Simulation summary

CdZn4S3Se2 (R3m) by r2SCAN -> mean electron effective mass 0.16 electron masses
Mn3Co2Ni (P-3m1) by LDA -> net magnetic moment 1.97 μB per atom
Zn6S5Se (P3m1) by HSE06@PBE -> computed band gap 2.76 eV
GeWO5 (I4mm) by r2SCAN -> volume 16.0 Å³ per atom
rutile vanadium dioxide by revTPSS -> net magnetic moment 0.33 μB per atom
YN (Fm-3m), on the lattice of ScN by PBE -> shear modulus (Hill average) 187.8 GPa, Young's modulus (Hill average) 486.8 GPa, elastic constant C11 856.5 GPa, elastic constant C12 167.3 GPa, elastic constant C44 122.1 GPa, Poisson's ratio (Hill average) 0.296
SrPbZr2O6 (Pmm2), on the lattice of CaPbZr2O6 by HSE06@PBE -> computed band gap 4.88 eV
Zn5Se2Te3 (R3m), ε_biax = -2.4% in the (0001) plane by Stillinger-Weber (force field) -> energy relative to the unstrained cell 15.48 meV/atom, mean in-plane stress, positive in tension -4.316 GPa